Calculated properties

The band of the bend of OH bonded to Ru and Si (mixed with the bend of OH bonded to Si; one mode per cell) at the reacting site before the step O-H* + O-Ru(EtCp)* → (O)2Ru* + EtCpH (earlier: Ru(EtCp)(dmpd) binds at O-H and loses dmpd as Hdmpd; dmpd = 2,4-dimethylpentadienyl) on OH-terminated amorphous SiO$_2$ (4.1 OH nm⁻²) (simulation cell of 1.5 nm²) was studied in r2SCAN+rVV10 (remark: such values missed their lab check in r2SCAN+rVV10; one small patch, and a learned potential made the glass), where its harm. freq. equals 1076 cm⁻¹.